Calculated properties

formula; space group; case; method; remark; γ_surf [J/m²]; experimental value
In2AlNSb2(11-20) surface; P3m1; 4.1 Å film; PET-OMat-S (machine-learned potential); -; 0.1; -
marcasite-type iron diselenide(100) surface; Pnnm; 11.8 Å film; MACE-MPA-0 (machine-learned potential); -; 1.2; -
PdSe2 (palladium diselenide); Pa-3; (110) surface plane, 4.4 Å film; LDA; doubtful: it includes the strain energy of another functional's geometry; 0.8; -
Mg3P2 (trimagnesium diphosphide); Pn-3m; (111) surface plane, 13.8 Å film; PW91; doubtful: it includes the strain energy of another functional's geometry; 0.4; -
B2 CoFe(110) surface; Pm-3m; 7.9 Å film; PET-OMat-S (machine-learned potential); -; 2.3; -
CsCl-type iron monoaluminide(110) surface; -; 10.2 Å film; PBE; -; 1.9; -
intermetallic Li2Ag5(100) surface; C2/m; 9.6 Å film; PBE; -; 0.7; -
titanium molybdenum nitride TiMo3N2; Imm2; (010) surface plane, 4.2 Å film; MACE-MPA-0 (machine-learned potential); -; 2.0; -
2H-gallium(III) phosphide(10-10) surface; -; 6.6 Å film; PET-OMat-S (machine-learned potential); -; 0.6; GaP (zinc-blende, F-43m): surface energy = 1.9 J/m² ((110) face)
Mg4SeTe3(11-20) surface; P3m1; 9.0 Å film; r2SCAN+rVV10; doubtful: it includes the strain energy of another functional's geometry; 0.4; -
lithium manganese cobalt arsenide Li2MnCoAs2; P-4m2; (001) surface plane, 18.7 Å film; PBE; doubtful; 0.3; -
intermetallic AgAu(101) surface; P4/mmm; 7.0 Å film; PET-OMAD-S (machine-learned potential); -; 1.0; -
zinc-blende HgSe; F-43m; (110) surface, 11.1 Å film; PBE+D3(BJ); doubtful: it includes the strain energy of another functional's geometry; 0.3; -
intermetallic CuPt(110) surface; P4/mmm; 7.8 Å film; LDA; doubtful: it includes the strain energy of another functional's geometry; 2.2; -
hafnium zirconium sulfide HfZr2S6; P-3m1; (0001) surface plane, 8.7 Å film; PBE; doubtful: it includes the strain energy of another functional's geometry; 0.6; -
PdSi (palladium monosilicide); Pmmn; (001) surface plane, 5.0 Å film; vdW-DF; doubtful: it includes the strain energy of another functional's geometry; 0.9; -